Computed values

When a film of I-42d CuBSe2(110) on Fm-3m SrO(100) is calculated with r2SCAN+rVV10 with HSE06 band edges, the valence band offset of CuBSe2 with respect to SrO is -0.183 eV and the conduction band offset of CuBSe2 with respect to SrO is -2.61 eV.
We ran r2SCAN+rVV10 with HSE06 band edges on a film of P4mm PbTiO3(100) on P-3m1 CaZn2As2(10-11) and found that its valence band offset of PbTiO3 with respect to CaZn2As2 is -2.63 eV and its conduction band offset of PbTiO3 with respect to CaZn2As2 is -0.989 eV.
We ran r2SCAN+rVV10 with HSE06 band edges on I4mm Pb2ZrTiO6(100) [perovskite (110)] on Cmcm Sr2Ta2O7(010) and found that its valence band offset of Pb2ZrTiO6 with respect to Sr2Ta2O7 is 1.75 eV.
When a film of Fm-3m GeTe(100) on Fm-3m CaSe(100) is calculated with r2SCAN+rVV10 with HSE06 band edges, the valence band offset of GeTe with respect to CaSe is 1.57 eV and the conduction band offset of GeTe with respect to CaSe is -0.995 eV.
We ran r2SCAN+rVV10 with HSE06 band edges on P63/mmc BaAgP(10-10) on I-42d AgInTe2(001) and found that its valence band offset of BaAgP with respect to AgInTe2 is 0.506 eV and its conduction band offset of BaAgP with respect to AgInTe2 is 0.444 eV.
When I41/amd ZrSiO4(100) on R-3m BaNiF6(11-20) is calculated with r2SCAN+rVV10 with HSE06 band edges, the valence band offset of ZrSiO4 with respect to BaNiF6 is 1.87 eV and the conduction band offset of ZrSiO4 with respect to BaNiF6 is 4.38 eV.
When a film of Pnma Sr2Sn(101) on P21/c HfO2(10-1) is calculated with r2SCAN+rVV10 with HSE06 band edges, the valence band offset of Sr2Sn with respect to HfO2 is 3.94 eV and the conduction band offset of Sr2Sn with respect to HfO2 is -1.20 eV.
We ran r2SCAN+rVV10 with HSE06 band edges on R-3 CrCl3(0001) on R-3m NiCl2(0001) and found that its valence band offset of CrCl3 with respect to NiCl2 is -0.206 eV and its conduction band offset of CrCl3 with respect to NiCl2 is -0.527 eV.